| Formula | System | Functional | Remark | Result |
|---|---|---|---|---|
| amorphous SiO2 with 4.1 OH per nm² | reaction CoCp(CO)2 → Co(C5H5)(CO)* + CO (CoCp(CO)2 = dicarbonyl(cyclopentadienyl)cobalt) at a full inhibitor layer of bis(dimethylamino)dimethylsilane (bound by SiMe2(NMe2)2 + H* → SiC4H12N* + C2H7N; 2.1 per nm²), 1.45 nm² cell | r²SCAN+rVV10 | not checked against measurements; its electronic state is in doubt; one patch of a glass that a learned potential made; the slab has a lower form | E<sub>TS</sub> − E(separated reactants) 1.57 eV; reaction barrier from the adsorbed state 2.23 eV; ΔE‡ shift of the TS level by the inhibitor (inhibited − uninhibited, best site on each) 0.31 eV |
| amorphous HfO2 with 6.7 OH per nm² | HfCl4 adsorbed on a full inhibitor layer of 1,2-ethanedithiol (bound by ethanedithiol + OH* → C2H5S2* + H2O; 3.3 per nm²), less one molecule per cell,, 1.19 nm² cell | transition-state theory on ωB97M-V//r²SCAN+rVV10 | not checked against measurements; one patch of a glass that a learned potential made; with estimated vibrations | activation energy of non-dissociative desorption at 250 °C (Arrhenius) 1.56 eV; log10(k<sub>des</sub>/s⁻¹) for molecular desorption at 150 °C -1.0; log10(k<sub>des</sub>/s⁻¹) for molecular desorption at 250 °C 2.6; log10(k<sub>des</sub>/s⁻¹) for molecular desorption at 350 °C 5.0 |
| bare Cu(111) | bis(ethylcyclopentadienyl)ruthenium adsorbed on a full inhibitor layer of imidazole (bound by imidazole → C3H3N2* + ½ H2; 6.1 per nm²), less one molecule per cell,, 1.48 nm² cell | rev-vdW-DF2//r²SCAN+rVV10 | not checked against measurements | adsorption energy for molecular (undissociated) adsorption, negative if favourable -0.61 eV |
| pristine Ru(0001) | reaction Ru(EtCp)2 → C14H17Ru* + H* (by C-H scission; Ru(EtCp)2 = bis(ethylcyclopentadienyl)ruthenium) at a full inhibitor layer of chlorotrimethylsilane (bound by SiMe3Cl → SiC3H8Cl* + ½ H2; 2.5 per nm²), less one molecule per cell,, A = 1.57 nm² per cell | r²SCAN+rVV10 | the inhibitors move aside, over an unknown barrier | partial charge of the reacting Ru atom at the transition state from Bader analysis 0.08 e; partial charge of the reacting C atom at the transition state from Bader analysis -0.23 e; partial charge of the reacting H atom at the transition state from Bader analysis 0.01 e |
| bare TiN(100) | reaction MoCl5 → MoCl4* + Cl* at a full inhibitor layer of diethyl disulfide (bound by Et2S2 → 2 C2H5S*; 2.8 per nm²), 1.78 nm² cell | r²SCAN+rVV10 | - | Mo–Cl distance between the reacting atoms in the transition state 3.46 angstrom; Cl–Ti distance between the reacting atoms in the transition state 2.27 angstrom |
| H-terminated Si<sub>0.5</sub>Ge<sub>0.5</sub>(100)-(2×1) (one H per dimer atom) | reaction MoF6 → MoF5* + F* (opening one of the surface's Si-Ge bonds), 10 Pa gas pressure, 1.22 nm² cell | transition-state theory on optB88-vdW//r²SCAN+rVV10 | r2SCAN+rVV10 missed its lab check on sticking probabilities; a spin crossing wasn't calculated; an electron probably moves on adsorption; from a constrained structure, not a true saddle; its electronic state is in doubt; one random arrangement of the alloy; the path was followed in a higher electronic state; the product can fall back, so it assumes a further step that takes 1 s; with estimated vibrations | common logarithm of the net per-site reaction rate in s⁻¹ at 150 °C, competition from other reactions ignored -5.7; common logarithm of the net per-site reaction rate in s⁻¹ at 250 °C, competition from other reactions ignored -7.1; common logarithm of the net per-site reaction rate in s⁻¹ at 350 °C, competition from other reactions ignored -8.0; common logarithm of the net per-site reaction rate in s⁻¹ at 450 °C, competition from other reactions ignored -8.7 |
| pristine W(110) | reaction [C4H9S]* + SiH3(NSi2H6) → NSi2H6* + [C4H9S]SiH3 at a full inhibitor layer of butanethiol (bound by BuSH → C4H9S* + ½ H2; 6.1 per nm²), less one molecule per cell,, A = 1.48 nm² per cell | r²SCAN+rVV10 | not checked against measurements; other bonds change too; the reference layer relaxed to a lower form | ΔE, separated reactants → adsorbed products -1.12 eV; overall energy change of reaction from isolated reactants to isolated products -1.56 eV |
| pristine TiC(100) against an amorphous SiO<sub>2</sub> surface carrying 4.1 OH groups per nm² | initial uptake of Mo(CO)6 with no inhibitor, precursor gas at 10 Pa | transition-state theory on r²SCAN+rVV10 (no better than guessing on published processes) | this method missed its lab check on sticking probabilities; first steps on ideal surfaces, not a film's selectivity; one patch of a glass that a learned potential made; the slab has a lower form; this approach missed its lab check on selectivity; uptake on TiC(100) may be too low | log10 of the uptake rate on TiC(100) over that on SiO<sub>2</sub> at 150 °C 8.9 |
| Cu2O(100) with 5.6 bridging OH per nm² (a model of copper's native oxide), carrying the product of O-H* + Mo(NtBu)2(NMe2)2 → O-Mo(NtBu)2(NMe2)* + HNMe2 | H2 adsorbed, 10 Pa gas pressure, 1.43 nm² cell | transition-state theory on r²SCAN+rVV10 | not checked against measurements | base-10 logarithm of the equilibrium fractional coverage of the intact adsorbate at 250 °C, without reactions -7.9 |
| disordered RuO2 layer on Ru(0001), with 3.8 OH per nm² (a model of ruthenium's native oxide) | reaction O-[C4H12NSi]* + Ru(EtCp)2 → O-Ru(EtCp)* + [C4H12NSi]EtCp (Ru(EtCp)2 = bis(ethylcyclopentadienyl)ruthenium) at a full inhibitor layer of bis(dimethylamino)dimethylsilane (bound by SiMe2(NMe2)2 + H* → SiC4H12N* + C2H7N; 1.9 per nm²), 1.57 nm² cell | rev-vdW-DF2//r²SCAN+rVV10 | not checked against measurements; from a constrained structure, not a true saddle; its electronic state is in doubt; one patch of a glass that a learned potential made | E<sub>TS</sub> − E(separated reactants) 4.68 eV; reaction barrier from the adsorbed state 5.36 eV |
| Si(100)-(2×1), with one H on each dimer atom | bis(tert-butylimido)bis(dimethylamido)molybdenum adsorbed, 2.36 nm² cell, gas at 10 Pa | transition-state theory on ωB97M-V//r²SCAN+rVV10 | not checked against measurements | base-10 logarithm of the equilibrium fractional coverage of the intact adsorbate at 250 °C, without reactions -8.4 |
| a-Si<sub>3</sub>N<sub>4</sub> (F: 4.3 nm⁻², NH: 4.3 nm⁻²) | reaction N-H* + Ru(EtCp)2 → N-Ru(EtCp)* + EtCpH (Ru(EtCp)2 = bis(ethylcyclopentadienyl)ruthenium), A = 1.16 nm² per cell | HSE06-D3(BJ)//r²SCAN+rVV10 | r2SCAN+rVV10 missed its lab check on barriers; its edge-sharing tetrahedra may be unusually reactive; one patch of a glass that a learned potential made; the slab has a lower form | E<sub>TS</sub> − E(separated reactants) 1.71 eV |